LAK ΔSCF on r2SCAN geometries run on amorphous In-Zn oxide (In:Zn = 1:5), O atom (neighbours Zn at 1.99 Å (which has 4 O), Zn at 2.02 Å (4 O), Zn at 2.05 Å (4 O), Zn at 2.20 Å (4 O)), defect-free, quenched sample 5 (remark: not checked against measurements; a learned potential made the glass) finished: ΔEB(O 1s) with respect to the pristine-film O average = -0.12 eV
HSE06 ΔSCF on r2SCAN geometries run on A-type La₂O₃, Al_La–Zr_La complex, charge -1, atom: O with 1 Al at 1.77 Å, 1 Zr at 2.38 Å and 2 La at 2.48 to 2.49 Å, 1.8 Å from the defect (remark: such values missed their lab check) finished: O 1s BE shift referenced to the same crystallographic site in the pristine host = 0.42 eV, ΔEB(O 1s) relative to the perfect-crystal O site average = 0.55 eV
LAK ΔSCF on r2SCAN geometries run on amorphous In-Ga oxide (In:Ga = 1:2), O atom (neighbours Ga at 1.85 Å (which has 4 O), Ga at 1.92 Å (4 O), Ga at 1.94 Å (5 O)), defect-free, quenched sample 6 (remark: not checked against measurements; a learned potential made the glass) finished: ΔEB(O 1s) with respect to the pristine-film O average = 0.28 eV
PBEsol ΔSCF on HSE06 geometries run on amorphous InGaZnO₄ capped with amorphous Al₂O₃, O atom (bonded to 2 Ga at 1.89 to 1.97 Å and 1 Zn at 2.03 Å; 2.3 Å from the defect's centre; 2.3 Å into the amorphous InGaZnO4 from the interface) at N on O's site with added H (charge 0; 0.7 Å into the amorphous InGaZnO4 from the interface) in a stack (remark: atoms' shifts narrowly missed their lab check; one small model of the interface; includes a wider rearrangement of the stack) finished: ΔBE (O 1s, same atom, with defect minus without) = -0.30 eV, O 1s binding-energy shift excluding final-state screening, vs. the same atom with no defect = -0.36 eV, ΔEB^final(O 1s), screening term only, vs. the same atom without the defect = 0.06 eV
PBEsol ΔSCF on r2SCAN geometries run on monoclinic HfO₂, Nb_Hf–Oᵢ complex, charge -1, atom: O with 1 Nb at 2.00 Å, 2 Hf at 2.17 to 2.23 Å and 5 O at 2.28 to 2.57 Å, part of the defect (remark: such values missed their lab check) finished: ΔEB(O 1s) relative to the perfect-crystal O site average = -0.91 eV
HSE06 ΔSCF on r2SCAN geometries run on HfSiO₄ (I4₁/amd, No. 141), P_Si, charge -1, atom: O with 1 P at 1.57 Å and 2 Hf at 2.20 to 2.24 Å, 1.6 Å from the defect (remark: such values missed their lab check) finished: change in oxygen 1s binding energy from its perfect-crystal value = 0.23 eV
LAK ΔSCF on r2SCAN geometries run on amorphous In-Ga-Zn oxide (In:Ga:Zn = 3:1:1), O atom (neighbours Ga at 2.04 Å (which has 5 O), In at 2.14 Å (5 O), Zn at 2.18 Å (4 O), In at 2.29 Å (6 O); 2.96 Å from the defect) at an O vacancy (charge +2; the missing O was bonded to 4 In; nearest metals In at 2.2 Å, In at 2.6 Å, In at 2.7 Å, In at 3.1 Å and In at 3.6 Å) (remark: not checked against measurements; a learned potential made the glass; without the cell's charged background, about 0.2 eV higher per unit of positive charge) finished: ΔEB(O 1s) with respect to the pristine-film O average = 0.47 eV
PBEsol ΔSCF on HSE06 geometries run on amorphous HfO2 on amorphous In3GaZn2O8, O atom (bonded to 1 Zn at 2.01 Å and 3 In at 2.15 to 2.27 Å; 1.5 Å from the defect's centre; 3.4 Å into the amorphous In3GaZn2O8 from the interface) at an O vacancy (charge 0; 4.0 Å into the amorphous In3GaZn2O8 from the interface) in a stack (remark: atoms' shifts narrowly missed their lab check; one small model of the interface; includes a wider rearrangement of the stack; atoms move off their sites; the defect has rebonded away from its first site) finished: O 1s XPS peak shift toward higher binding energy from the average position inside the amorphous In₃GaZn₂O₈ before the defect is introduced = -0.10 eV, O 1s binding energy shift due to initial-state effects, relative to the line averaged over the interior of the amorphous In₃GaZn₂O₈ before the defect is introduced = 0.37 eV, core-hole relaxation contribution to the O 1s chemical shift vs. the defect-free a-In₃GaZn₂O₈ interior average = -0.47 eV